Calculations on SnAlO$_3$ [P$\bar{3}$1m] with MACE-MPA-0+D3(BJ) (machine-learned potential) (remark: without LO-TO splitting) yield a top optical phonon of 681 cm-1.

Calculations on the (101) surface plane of Li$_6$S$_2$Se [I4/mmm] (15.8 Å film) with vdW-DF yield an ionization energy of 5.15 eV.

With DFT (r2SCAN), we obtain for the (100) surface plane of GaAu$_2$MgBa [I$\bar{4}$m2] (4.4 Å film) (remark: doubtful) a density of states within about 0.2 eV of the Fermi level of 0.462 states/eV per atom.

With hybrid DFT (HSE06), we obtain for neutral Sb on the Al site (next to 3 As and 1 Sb) in Al$_2$Ga$_6$As$_3$Sb$_5$ [Pm] (32-atom cell, from the pure elements) (remark: doubtful: it includes the strain energy of another functional's geometry) a defect formation energy of 2.66 eV.